r2SCAN run on Bi1 Rh1 S1 in P213 finished: electronic permittivity = 24.5, ionic permittivity = 7.58, refractive index = 4.95, birefringence = 0.000, reflectance below the gap = 0.441, electronic polarisability = 12.5 Å³ per formula unit
HSE06 run on Ba3 Ca1 O9 Ru2 in P63/mmc finished: electronic permittivity = 4.62, refractive index = 2.15, birefringence = 0.140, reflectance below the gap = 0.133, electronic polarisability = 28.8 Å³ per formula unit